crystal  case  method  remark  desorption energy of the etching product [eV]
fluorinated monoclinic HfO2(-111), with 18.3 F per nm²  reaction Hf(CH3CN)* + 4 F* → Hf vacancy + HfF4(CH3CN)(g) at a top Hf atom (originally bonded to 6 F; already out on the surface, 6.3 Å from its lattice site), in a rebuilt form of the surface, 1.31 nm² cell  rev-vdW-DF2//r2SCAN+rVV10  not checked against measurements; the surface has many rebuilt forms, and lower ones may exist; the surface is metastable, as it has a lower form  2.24
fluorinated α-Al2O3(0001), with 10.2 F per nm²  reaction Al(dmae)* + 2 F* → Al vacancy + AlF2(dmae)(g) (dmae = 2-dimethylaminoethoxide) at a top Al atom (originally bonded to 3 F and 3 O), in a rebuilt form of the surface, 1.37 nm² cell  rev-vdW-DF2//r2SCAN+rVV10  not checked against measurements; the surface has many rebuilt forms, and lower ones may exist  5.40
(001)-oriented SnF$_{4}$ surface  reaction Sn(CH3COO)4* → Sn vacancy + Sn(CH3COO)4(g) at a top Sn atom (originally bonded to 6 F), simulation cell with a 1.65 nm² cross-section parallel to the surface  ωB97M-V//r2SCAN+rVV10  not checked against measurements  4.18
a-ZrF$_{4}$  reaction Zr(CH3)4* → Zr vacancy + Zr(CH3)4(g) at a top Zr atom (originally bonded to 6 F), simulation cell with a 1.39 nm² cross-section parallel to the surface  RPBE//r2SCAN+rVV10  not checked against measurements; one site of one small amorphous model  0.09
α-AlF3(01-12) at its sixfold site  reaction Al(OiPr)* + 2 F* → Al vacancy + AlF2(OiPr)(g) at a top Al atom (originally bonded to 6 F), 1.92 nm² cell  rev-vdW-DF2//r2SCAN+rVV10  not checked against measurements  5.30